Calculated properties

[HSE06 (relaxed in HSE06)] N on O's site in amorphous InGaZnO4 of low density (5.24 g/cm³), mean over sites (remark: a learned potential made the glass; not checked against measurements, and a related check on crystals missed): donor level (+1/0) below E_c = 1.35 eV, acceptor level (0/-1) below E_c = 0.86 eV, transition level (+1/-1) above E_v = 1.48 eV, donor level (+1/0) above E_v = 1.24 eV, acceptor level (0/-1) above E_v = 1.72 eV